First-principles data

| Crystal | Space group | System | Theory | Result |
|---|---|---|---|---|
| ordered Mo0.75W0.25S2 | #44 | +1% isotropic strain within the (010) plane | PET-OMat-S+D3(BJ) (machine-learned potential) | energy difference ΔE with respect to the unstrained lattice 2.921 meV per atom; mean in-plane stress (negative in compression) 2.612 GPa |
| intermetallic ZrAu4 | #62 | [100]–[010] shear strain: +1.12% | EAM (force field) | energy difference ΔE with respect to the unstrained lattice 0.141 meV per atom; shear stress σs 0.199 GPa |
| intermetallic ZrPdSn | #216 | +1.5% isotropic strain within the (111) plane | MACE-MPA-0 (machine-learned potential) | energy difference ΔE with respect to the unstrained lattice 6.075 meV per atom; mean in-plane stress (negative in compression) 2.934 GPa |
| ordered Ga0.8Al0.2P0.2As0.8 | #160 | +2% isotropic strain within the (0001) plane | SevenNet-0+D3(BJ) (machine-learned potential) | energy difference ΔE with respect to the unstrained lattice 6.858 meV per atom; mean in-plane stress (negative in compression) 2.432 GPa |
| orthorhombic perovskite NbKO3 | - | -0.75% isotropic strain within the (100) plane | PBEsol | energy difference ΔE with respect to the unstrained lattice 1.485 meV per atom; mean in-plane stress (negative in compression) -1.987 GPa |
| HfTiCSi | Pmn21 | -2.4% biaxial strain in the (001) plane | PET-OMAD-S (machine-learned potential) | energy difference ΔE with respect to the unstrained lattice 20.99 meV per atom; mean in-plane stress (negative in compression) -11.03 GPa |
| ordered In0.5Ga0.5Sb | #156 | +2% (0001) biaxial strain, out-of-plane dimension fixed | SevenNet-0 (machine-learned potential) | energy difference ΔE with respect to the unstrained lattice 6.498 meV per atom; mean in-plane stress (negative in compression) 1.513 GPa |
| TiSiO4 | #65 | -2.25% (010) biaxial strain, out-of-plane dimension fixed | PBEsol | energy difference ΔE with respect to the unstrained lattice 24.85 meV per atom; mean in-plane stress (negative in compression) -19.93 GPa |
| Si11C | #6 | -0.5% isotropic strain within the (001) plane | Tersoff (force field) | energy difference ΔE with respect to the unstrained lattice 0.704 meV per atom; mean in-plane stress (negative in compression) -1.215 GPa |
| ordered In0.6Al0.4As0.4Sb0.6 | #44 | [010]–[100] shear strain: +3% | CHGNet 0.3.0 (machine-learned potential) | energy difference ΔE with respect to the unstrained lattice 0.192 meV per atom; shear stress σs 0.068 GPa |
| BaB2ZrO6 | R-3 | -3% biaxial strain in the (0001) plane, other dimensions held | PET-OMAD-S+D3(BJ) (machine-learned potential) | energy difference ΔE with respect to the unstrained lattice 24.47 meV per atom; mean in-plane stress (negative in compression) -10.97 GPa |
| hafnium molybdenum sulfide (HfMoS4) | - | atomically thin sheet, isotropic in-plane strain of +0.75% | PBEsol | energy difference ΔE with respect to the unstrained lattice 1.333 meV per atom; mean normal membrane stress (tension positive) 1.011 N/m |